DFT results

Formula  Symmetry  Theory  Energy of formation [eV/atom]
Sr₂BiAlTe₅  Cmc2₁, no. 36  r²SCAN+rVV10  -1.13
ThPtH  P21/m  DFT (r2SCAN)  -1.00
Ba₆Sb₂PCl₃  C2/m, no. 12  r²SCAN+rVV10  -1.94
K₃Sb(NO₃)₃F₃  Cmc2₁, no. 36  DFT (r2SCAN)  -1.37
Cs4RbCl5  Immm  r²SCAN+rVV10  -2.29
La₂Zn₃  Cmcm, no. 63  DFT (r2SCAN)  -0.34
La7Y  P-6m2  DFT (r2SCAN)  0.03
SrMgCu₂Zn₂  P3̄m1, no. 164  DFT (r2SCAN)  -0.17